Task: estimate the r²SCAN result for the (10-11) facet of D019 Mn3Ga (space group P6_3/mmc, #194) (outermost layer 2 Mn, subsurface MnGa).
Answer: vacuum work function 3.87 eV

Task: estimate the r²SCAN result for the (11-20) facet of titanium phosphide Ti2P (space group P-62m, #189) (outermost layer Ti, subsurface 2 Ti).
Answer: vacuum work function 3.83 eV

Task: estimate the r²SCAN result for the (100) facet of Sr-Pd-Cu-Ga compound Sr2PdCuGa4 (space group Amm2, #38) (outermost layer a half-occupied layer of Ga, subsurface SrPd).
Answer: vacuum work function 3.52 eV

Q: What does r²SCAN give for the (311) facet of Nd-Ni-Cd compound NdNi4Cd (space group F-43m, #216) (outermost layer Ni, subsurface Nd)?
A: The vacuum work function is 3.51 eV.

Q: What does r²SCAN give for the (10-10) facet of Y-Mg-Ag compound YMgAg (space group P-62m, #189) (outermost layer Mg, subsurface Ag)?
A: The vacuum work function is 3.59 eV.

Task: estimate the r²SCAN result for the (010) facet of gold tin phosphide Au3SnP7 (space group P2_1/m, #11) (outermost layer a half-occupied layer of AuSnP, subsurface Au).
Answer: vacuum work function 4.73 eV

Task: estimate the r²SCAN result for the (0001) facet of Ba-Hg-Sn compound BaHgSn (space group P6_3/mmc, #194) (outermost layer a half-occupied layer of Ba, subsurface HgSn).
Answer: vacuum work function 1.44 eV

Q: What does r²SCAN give for the (111) facet of cubic Laves phase YRh2 (outermost layer a half-occupied layer of Y, subsurface 3 Rh)?
A: The vacuum work function is 2.98 eV.